[ωB97M-V//ωB97X-D3(BJ)] the gas-phase dissociative electron attachment e⁻ + GaH2(SiMe3) → GaH(SiMe3)⁻ + H (remark: not checked against measurements): thermochemical threshold energy at 0 K = 2.04 eV
[ωB97M-V//ωB97X-D3(BJ)] dissociative ionization of gaseous RhCl(NH₂) to RhCl⁺ + NH₂ + 2e⁻ by electron impact (remark: not checked against measurements; a ground state's spin is unsure): thermochemical threshold energy at 0 K = 11.39 eV